We ran r2SCAN on HSE06 geometries on an Ir substitutional (Ir_{Si}) in elemental silicon (charge 0, spin 1/2, about C3v symmetry, nucleus: Si with 4 Si at 2.35 to 2.36 Å, 7.62 Å from the atom with the most spin, mean of 3 alike) (remark: rough, as it's sensitive to the k-mesh; the isotropic part lacks core polarization) and found that its isotropic hyperfine interaction with the ²⁹Si nucleus is -6.10 MHz and its anisotropic part b of the silicon-29 hyperfine interaction (where A∥ = a + 2b) is -1.15 MHz. We ran HSE06 on interstitial H in a stack of orthorhombic Hf0.5Zr0.5O2 between W(001) electrodes with 6.0 more O per nm² (8.5 Å from the electrode's outer plane at interface 2, in the orthorhombic Hf0.5Zr0.5O2, 7.5×10¹³ per cm²) (remark: one site in one model) and found that its charge state q(EF = EF,electrode) is 1 e, its number of electrons the electrode gains from the defect, from Bader analysis is 0.39, its closest-neighbor bond length of the H atom, to O is 0.970 Å and its Bader charge of the H atom is 0.58 e. We ran HSE06 on Mo adsorbed on free-standing single-layer 2H-MoS2 (remark: the same atoms are lower as another defect; not checked against measurements) and found that its binding energy of the free neutral atom to the sheet (positive if bound) is 0.64 eV. We ran r2SCAN+rVV10 on the reaction Mg* + Hhfac(g) → Mg(hfac)* + H* (on O) at a top Mg atom (originally bonded to 5 O) on clean MgO(100) surface (in-plane supercell area: 1.41 nm2) (remark: not checked against measurements) and found that its energy of reaction for ligand uptake is -2.21 eV. We ran r²SCAN on NiAl in Pm-3m (in biaxial tension in (111), equal strains in the plane, free along its normal) (remark: not checked against measurements; approximate; only a few wavevectors were tested) and found that its critical true stress σc (phonon instability occurs first) is 22.9 GPa and its biaxial engineering strain at first instability is 8.1 %. When a suspended 6-cation-layer-thick TiO2 membrane cut parallel to the (112) plane of anatase (I41/amd) (4 H2O adsorbed on each surface per 29 Å² cell) is calculated with PBEsol on r2SCAN+rVV10 geometries (remark: not checked against measurements; some molecules are loosely bound and turn easily; sensitive to the arrangement of H), the vacuum-level difference ΔE_vac between the two sides (absolute value) is 0.00 eV. We ran scalar-relativistic r2SCAN on an isolated pair of neutral N and Hf atoms (lowest electronic state found, relative to the separate atoms) (remark: not checked against measurements; lacks spin-orbit coupling, which matters here) and found that its potential energy of interaction with the atoms 1.4 Å apart is -1.753 eV and its potential energy of interaction with the atoms 1.5 Å apart is -4.160 eV. We ran PBEsol on r2SCAN geometries on Y on Al's site at the inversion domain boundary of the type IDB* on (10-10) in AlN in P63mc (charge 0) (remark: not checked against measurements) and found that its E_seg at the site nearest the fault plane, negative for binding is -0.075 eV. When the ligand exchange reaction [Fe(H2O)6]³⁺ + C5H8NO2⁻ → [Fe(C5H9NO2)(OH)(H2O)4]²⁺ + H2O in water (ligand, in any protonation state: L-prolinate) is calculated with ωB97M-V/C-PCM//B3LYP-D4 with no outer waters (remark: the same calculation in ωB97M-V/SMD missed its lab check), the log10 of the stability constant at 25 °C is 38.5. When the surface reaction BF(ads) → B(ads) + F(ads) on Ir(111) is calculated with rev-vdW-DF2, the TS B···F distance (bond cleavage) is 2.76 Å, the abs(ν_imag) at the TS, rigid slab is 58 1/cm, the net atomic Bader charges summed over the adsorbate in the transition state is -0.11 e and the ZPE(TS) − ZPE(reactant state) is -0.03 eV. When one CO2 molecule in a-SiO2 (at one cell's limiting aperture, a ring window of 8 Si and 8 O atoms, centered 2.31 Å from the closest atom of the undeformed glass, nearest contact C–O 2.62 Å) is calculated with transition-state theory on r2SCAN+rVV10 (remark: not checked against measurements; a learned potential made the glass; uncertain by an order of magnitude or more; a real film may be far more permeable), the log10(P in mol/m/s/Pa) for the given cell, dilute-gas regime, 200 °C is -23.8, the log10(P in mol/m/s/Pa) for the given cell, dilute-gas regime, 400 °C is -21.4 and the log10(P in mol/m/s/Pa) for the given cell, dilute-gas regime, 900 °C is -18.9. We ran RPBE//r2SCAN+rVV10 on the etch step (*Ge)Ge(OH)3 + H2O(g) → *GeH + Ge(OH)4(g) (H2O breaking the last Ge-Ge back bond; once the site has reacted with 2 H2O) on Si0.5Ge0.5(100)-(2×1), with one H on each dimer atom (in-plane supercell area: 1.22 nm2) (remark: r2SCAN+rVV10 missed its lab check on barriers; one random arrangement of the alloy) and found that its intrinsic barrier from the adsorbed state is 1.57 eV, its transition-state energy relative to the separated reactants is 1.39 eV and its reverse barrier height referenced to the adsorbed products is 1.47 eV. We ran RPBE on NaTl-type LiZn in Fd-3m (remark: not checked against measurements) and found that its ballistic conductance per unit area across the (001) plane is 0.840 ×10¹⁵ S/m², its ballistic conductance per unit area across the (110) plane is 0.817 ×10¹⁵ S/m², its ballistic conductance per unit area across the (111) plane is 0.844 ×10¹⁵ S/m² and its direction-averaged specific Sharvin conductance is 0.833 ×10¹⁵ S/m². When the gas-phase dissociative electron attachment e⁻ + WCp2H → WCpH⁻ + Cp is calculated with PBE0-D3(BJ)//ωB97X-D3(BJ) (remark: not checked against measurements), the thermodynamic threshold (T = 0 K) is 4.67 eV. We ran r2SCAN+rVV10 on the reaction Si-CH3 + H2 → Si-H + CH4 of one molecule with one Si-CH3 bond in amorphous carbon-doped silicon oxide (SiCOH) with a methyl/Si molar ratio of unity (represented by Si22C22O33H66) (a single typical 1.84 Å bond between the attacked Si (bound to 3 O, 1 C) and the leaving C (bound to 3 H, 1 Si, angles to the bond 111°, 111°, 111°)) (remark: the glass is a bond-switching model; other bonds change too) and found that its ZPE correction to the TS energy (relative to the gas-phase molecule and the empty glass) is 0.13 eV. When the polar dissociation of an isolated BOI molecule to BO⁻ and I⁺ by electron impact is calculated with CCSD(T)//ωB97X-D3(BJ) (remark: not checked against measurements), the thermodynamic threshold (T = 0 K) is 11.25 eV. We ran r²SCAN on an O atom (bonded to 1 In and 3 Zn at 1.90 to 2.22 Å) in amorphous In-Ga-Zn oxide (In:Ga:Zn = 1:1:2) (defect-free, quenched sample 4) (remark: such values missed their lab check; a learned potential made the glass) and found that its electric quadrupole coupling constant C_Q of the O-17 nucleus is 4.36 MHz and its electric field gradient asymmetry parameter is 0.46. When the reaction CHCHCHCHCHCHCCH* → CHCHCHCHCHCHCC* + H* on Cu(111) is calculated with optB88-vdW//rev-vdW-DF2 (remark: not checked against measurements), the reaction energy relative to isolated adsorbed species, without coadsorbate interactions is 0.27 eV. When gaseous AsH2(CF3) (name: (trifluoromethyl)arsine) is calculated with binary-encounter-Bethe (BEB) theory on Hartree-Fock orbitals with an ωB97M-V threshold (remark: not checked against measurements), the peak electron-impact TICS is 8.07 Å² and the electron energy at the ionization cross section maximum is 93 eV. When the (3 -1 1) free surface of titanium(III) nitride in Fm-3m, #225 (unreconstructed stepped surface with (100) terraces, edge termination ranked second in stability by PBEsol at midpoint chemical potentials, minimum coordination number 3 (on Ti), N-deficient by 0.5 atoms per period vs. bulk and terraces) is calculated with r2SCAN+rVV10 on rescaled PBEsol geometries (remark: not checked against measurements; run without spin, though a magnetic state lies lower), the E_vac − EF is 3.50 eV. When Si substituting for Al at the metastable form of the coincidence interface of IrAl(110) with O-terminated α-quartz SiO2(0001) (one solute per 1.27 nm² of interface, lattice-matched at 10:6 surface cells with a 0° twist, mismatch strain of 1.4% and -0.6% taken up by SiO2) is calculated with GGA-PBEsol (remark: not checked against measurements; an idealized interface, with no sites tried inside the SiO2; the partner has distorted; the clean interface may be only metastable), the E_seg at the most stable segregation site, relative to a substitutional site in bulk IrAl (negative if bound) is -1.24 eV. We ran r²SCAN on an O atom (bonded to 2 In and 1 Ga at 1.82 to 2.22 Å) in a-In–Ga–Zn–O with cation ratio In:Ga:Zn = 3:2:1 (non-defective cell, melt-quench realization 2) (remark: such values missed their lab check; a learned potential made the glass) and found that its electric quadrupole coupling constant C_Q of the O-17 nucleus is 4.59 MHz and its electric field gradient asymmetry parameter is 0.10. When CHNH2 adsorbed on Ni/Si-terminated NiSi(010) (axes b < a < c) is calculated with optB88-vdW//rev-vdW-DF2 (remark: the same calculation in rev-vdW-DF2 missed its lab check), the E_f [CH4(g)/NH3(g)/H2(g) reference] is 0.42 eV. We ran LAK + Boltzmann transport with a constant mean free path on TaGe2 in P6222 (r2SCAN structure) (remark: not checked against measurements) and found that its [ρ(B) − ρ(0)]/ρ(0) (orbital, B ⊥ J, mean of three axes, Bλ = 100 T nm) is 1.4 %, its [ρ(B) − ρ(0)]/ρ(0) (orbital, B ⊥ J, mean of three axes, Bλ = 1000 T nm) is 39 %, its longitudinal orbital MR ratio [ρ(B) − ρ(0)]/ρ(0) at Bℓ = 100 T nm, three-axis mean is 0.58 % and its longitudinal orbital MR ratio [ρ(B) − ρ(0)]/ρ(0) at Bℓ = 1000 T nm, three-axis mean is 15 %. When the reaction [C2H3O2]* + Hf(OtBu)4 → OtBu* + [C2H3O2]Hf(OtBu)3* (Hf(OtBu)4 = tetrakis(tert-butoxo)hafnium) at a full inhibitor layer of acetic acid (bound by AcOH → C2H3O2* + ½ H2; 7.6 per nm²), less one molecule per cell, on clean (0001) surface of ruthenium (at a gas pressure of 10 Pa, in a 1.57 nm² simulation cell) is calculated with transition-state theory on rev-vdW-DF2//r2SCAN+rVV10 (remark: not checked against measurements; from a constrained structure, not a true saddle; its electronic state is in doubt; the final products' energy is unknown; with estimated vibrations), the log10(net TOF / s⁻¹) at 150 °C, without competing reactions is -60.3, the log10(net TOF / s⁻¹) at 250 °C, without competing reactions is -49.8 and the log10(net TOF / s⁻¹) at 350 °C, without competing reactions is -42.6. We ran CCSD(T)//ωB97X-D3(BJ) on gas-phase dissociative attachment (e + TeH(CF3) → CF3 + TeH⁻) (remark: not checked against measurements) and found that its thermodynamic threshold (T = 0 K) is 0.15 eV. We ran LAK ΔSCF on r2SCAN geometries on a Ga atom (with a share of the trapped electrons; neighbours O at 1.81, 1.85 and 1.93 Å; nearest metal In at 2.67 Å; 1.91 Å from the defect) at an O vacancy (charge 0; the missing O was bonded to 3 In and 1 Ga; nearest metals In at 1.8 Å, Ga at 1.9 Å, In at 2.6 Å, In at 3.4 Å and In at 3.6 Å) in amorphous In-Ga-Zn oxide (In:Ga:Zn = 2:1:1) (remark: not checked against measurements; a learned potential made the glass) and found that its ΔBE(Ga 2p) relative to the Ga mean in the defect-free film is -0.65 eV. We ran r2SCAN+rVV10//rev-vdW-DF2 on CHNH2* dissociation to CHNH* + H* over Si-terminated HfSi(210) (lattice constants b < c < a) (remark: the same calculation in rev-vdW-DF2 missed its lab check) and found that its activation energy from the adsorbed reactant is 1.50 eV. When gaseous Si(tBu)F3⁻ (doublet, anion of: (tert-butyl)trifluorosilane) is calculated with ωB97X-D3(BJ) (remark: the ion is at best metastable), the lowest Hirshfeld spin population (Nα − Nβ) on one F atom is 0.02 and the maximum Hirshfeld net spin (α − β) at any one fluorine centre is 0.11. When a Ga atom (bonded to 5 O; 3.57 Å from the defect) at interstitial H (charge -1; as H on metal; nearest metals Ga at 1.6 Å, Ga at 1.9 Å, Ga at 2.8 Å, Ga at 2.9 Å and Ga at 2.9 Å) in amorphous Ga2O3 is calculated with LAK on r2SCAN geometries (remark: such values missed their lab check; a learned potential made the glass; usually not the lowest form at this charge; the sign means little, as η is near 1), the nuclear quadrupole coupling constant C_Q of ⁷¹Ga is 16.7 MHz. When an isolated pair of neutral As and Lu atoms (lowest electronic state found, spin-unrestricted) is calculated with scalar-relativistic ωB97M-V (remark: unlike r2SCAN's), the twice the total spin projection (2S_z) at 1.2 Å is 0.00. We ran rev-vdW-DF2 on the reaction MoCp2* + H* → Mo(Cp)* + CpH* on Si-terminated tetragonal MoSi2(112) (remark: the surface itself rearranges; the saddle is only one stage's, and another may be higher; DFT didn't follow the whole path) and found that its TS Mo···C distance (bond cleavage) is 2.50 Å, its C-H bond length in the transition state (forming bond) is 1.60 Å, its abs(ν_imag) at the TS, rigid slab is 701 1/cm, its net atomic Bader charges summed over the adsorbate in the transition state is -0.84 e and its ZPE(TS) − ZPE(reactant state) is -0.02 eV.